First-principles data

Task: estimate the DFT-r2SCAN result for Cu2Au3 (space group I4/mmm).
Answer: imaginary part of the dielectric constant due to interband transitions at 3 eV 7.6 and imaginary part of the dielectric constant due to interband transitions at 5 eV 5.1

Task: estimate the DFT-r2SCAN result for tetragonal YZrIn6 (space group P4/mmm, tetragonal).
Answer: imaginary part of the dielectric constant due to interband transitions at 3 eV 13 and imaginary part of the dielectric constant due to interband transitions at 5 eV 8.8

Q: What does DFT-r2SCAN give for tetragonal Sr2Pt4InGe3 (space group P-4m2, tetragonal)?
A: The imaginary part of the dielectric constant due to interband transitions at 3 eV is 6.7 and the imaginary part of the dielectric constant due to interband transitions at 5 eV is 5.8.

Q: What does DFT-r2SCAN give for tetragonal MgAu6 (space group P4/mmm, tetragonal)?
A: The imaginary part of the dielectric constant due to interband transitions at 3 eV is 8.0 and the imaginary part of the dielectric constant due to interband transitions at 5 eV is 4.8.

Q: What does DFT-r2SCAN give for monoclinic La5Cu2Ga5 (space group C2/m, monoclinic)?
A: The imaginary part of the dielectric constant due to interband transitions at 0.5 eV is 82, the imaginary part of the dielectric constant due to interband transitions at 0.75 eV is 57, the imaginary part of the dielectric constant due to interband transitions at 1 eV is 38, the imaginary part of the dielectric constant due to interband transitions at 1.25 eV is 27, the imaginary part of the dielectric constant due to interband transitions at 1.5 eV is 20 and the imaginary part of the dielectric constant due to interband transitions at 2 eV is 16.

Task: estimate the DFT-r2SCAN result for Au3ZnGa (space group P21/m).
Answer: imaginary part of the dielectric constant due to interband transitions at 0.5 eV 95, imaginary part of the dielectric constant due to interband transitions at 0.75 eV 70, imaginary part of the dielectric constant due to interband transitions at 1 eV 54, imaginary part of the dielectric constant due to interband transitions at 1.25 eV 42, imaginary part of the dielectric constant due to interband transitions at 1.5 eV 34 and imaginary part of the dielectric constant due to interband transitions at 2 eV 20

Q: What does DFT-r2SCAN give for tetragonal CaAu2SnGe (space group P4/nmm, tetragonal)?
A: The imaginary part of the dielectric constant due to interband transitions at 3 eV is 16 and the imaginary part of the dielectric constant due to interband transitions at 5 eV is 6.1.

Task: estimate the DFT-r2SCAN result for tetragonal La5In4Sn (space group P4/mmm, tetragonal).
Answer: imaginary part of the dielectric constant due to interband transitions at 3 eV 9.2 and imaginary part of the dielectric constant due to interband transitions at 5 eV 6.2

Q: What does DFT-r2SCAN give for G-phase Nb6Ni16Ge7?
A: The imaginary part of the dielectric constant due to interband transitions at 3 eV is 16 and the imaginary part of the dielectric constant due to interband transitions at 5 eV is 8.6.

Task: estimate the DFT-r2SCAN result for Sr2Pd2In3 (space group C2/m).
Answer: imaginary part of the dielectric constant due to interband transitions at 0.5 eV 64, imaginary part of the dielectric constant due to interband transitions at 0.75 eV 44, imaginary part of the dielectric constant due to interband transitions at 1 eV 31, imaginary part of the dielectric constant due to interband transitions at 1.25 eV 22, imaginary part of the dielectric constant due to interband transitions at 1.5 eV 19 and imaginary part of the dielectric constant due to interband transitions at 2 eV 13

Q: What does r2SCAN+rVV10 give for cubic Ir4SnBi12 (space group Im-3, cubic)?
A: The imaginary part of the dielectric constant due to interband transitions at 3 eV is 20 and the imaginary part of the dielectric constant due to interband transitions at 5 eV is 8.5.

Task: estimate the DFT-r2SCAN result for orthorhombic Pd8Zn3As2 (space group Cmmm, orthorhombic).
Answer: imaginary part of the dielectric constant due to interband transitions at 3 eV 12 and imaginary part of the dielectric constant due to interband transitions at 5 eV 5.6

Q: What does r2SCAN+rVV10 give for tetragonal Sr2RhPt3Bi4 (space group P-4m2, tetragonal)?
A: The imaginary part of the dielectric constant due to interband transitions at 3 eV is 10 and the imaginary part of the dielectric constant due to interband transitions at 5 eV is 8.4.

Task: estimate the DFT-r2SCAN result for tetragonal BaCu3Si (space group P4/nmm, tetragonal).
Answer: imaginary part of the dielectric constant due to interband transitions at 3 eV 9.6 and imaginary part of the dielectric constant due to interband transitions at 5 eV 6.2

Task: estimate the DFT-r2SCAN result for orthorhombic Sr4Ga3Al (space group Pmm2, orthorhombic).
Answer: imaginary part of the dielectric constant due to interband transitions at 3 eV 6.6 and imaginary part of the dielectric constant due to interband transitions at 5 eV 5.3

Task: estimate the DFT-r2SCAN result for hexagonal Ca2PdSi3 (space group P6/mmm, hexagonal).
Answer: imaginary part of the dielectric constant due to interband transitions at 0.5 eV 28, imaginary part of the dielectric constant due to interband transitions at 0.75 eV 12, imaginary part of the dielectric constant due to interband transitions at 1 eV 14, imaginary part of the dielectric constant due to interband transitions at 1.25 eV 11, imaginary part of the dielectric constant due to interband transitions at 1.5 eV 11 and imaginary part of the dielectric constant due to interband transitions at 2 eV 10